Computed values

crystal & symmetry & system & theory & result \\
\hline
GaInLa & P-6m2 & +1.5% biaxial strain parallel to (10-10) & PBEsol & average volume per atom 26.3 Å3/atom \\
Ga$_2$AgTi & Fm-3m & - & AM05 & DOS near E$_F$ (about ±0.2 eV) 0.923 states/eV per atom; average Fermi velocity 2.873 10⁵ m/s; spin polarization near E$_F$ 29.17 %; largest local magnetic moment (spin contribution) 0.370 Bohr magnetons \\